Computed values

- ThNiSiH in P3m1: r²SCAN number of electrons in occupied 6d states per Th atom 2.8, thorium 6d band centre (filled states only, Fermi level at zero) -2.94 eV, number of electrons in occupied 5f states per Th atom 0.6, thorium 5f band centre (filled states only, Fermi level at zero) -1.71 eV, number of electrons in occupied 3d states per Ni atom 8.8, nickel 3d band centre (filled states only, Fermi level at zero) -2.03 eV